As2SeSBr2 (space group Pm, monoclinic)
functional: SCAN
remark: doubtful: it includes the strain energy of another functional's geometry
ΔE_mix vs. P21/m AsSeBr and P21/m AsSBr: 1.917 meV per atom